At the optB88-vdW level, Pt8AgAu [P2/m, No. 10] (remark: doubtful: it includes the strain energy of another functional's geometry) shows an E_mix (ref. Pt4Ag and Pt4Au, both R-3m) of -6.290 meV atom⁻¹.